Calculated properties

[RPBE] Al on a Co site at the Σ5 (310)[001] symmetric tilt grain boundary of CaF2-type CoSi2, A = 0.89 nm² per solute (remark: not checked against measurements): solute segregation energy to the energetically preferred site from a substitutional site in bulk CoSi2 (negative if bound) = -1.96 eV